First-principles data

1. PdB in Cmcm: HSE06 near-Fermi-level density of states (DOS, window half-width ≈ 0.2 eV) 0.285 states/eV per atom, ⟨vF⟩ 7.090 10⁵ m/s
2. TaTiPtAl3 in P63mc: r2SCAN mean atomic volume 15.4 Å^3/atom
3. PbCd₄Se₅ in I4̄: LDA theoretical direct gap Eg,dir 1.708 eV
4. Ga₄In₃P₅As₂ in R3m, under biaxial strain of +1.5% in the (0001) plane: PBEsol (remark: doubtful: the gap is so narrow that the bands may be crossed or inverted) theoretical band gap Eg 0.14 eV
5. Hf3Ge2 in P4/mbm, -2.4% biaxial strain in the (001) plane: r2SCAN mean atomic volume 18.2 Å^3/atom
6. MoCo2Pt in P4/mmm: r2SCAN volumetric mass density 13.13 g/cm³, nearest-neighbor distance averaged over all atoms 2.612 Å, lattice parameter along the a axis 3.795 Å, unit-cell parameter c 3.591 Å, mean distance d_avg of the 12 nearest atoms from the Mo site 2.636 Å
7. CoNi₃Ge₂ in P4mm, under biaxial strain of +1.6% in the (001) plane: PBEsol R at 589 nm 58.11 %, real part of the complex refractive index at 589 nm 3.180, imaginary part of the refractive index at 589 nm 3.591, real part of the complex refractive index at 193 nm 1.420, imaginary part of the refractive index at 193 nm 2.011
8. wurtzite MgSe, uniaxial [112̄0] strain of -1.5%: HSE06 lattice parameter along the a axis 4.227 Å, unit-cell parameter c 6.832 Å, volumetric mass density 3.280 g/cm³, nearest-neighbor distance averaged over all atoms 2.566 Å, min. Se–1NN distance 2.566 Å, longest center-to-vertex distance in the Se coordination polyhedron 2.579 Å; vs measured: unstrained MgSe (hexagonal, P63mc): a = 4.145, c = 6.723 Å; unstrained MgSe (phase not stated): density = 4.268 g/cm³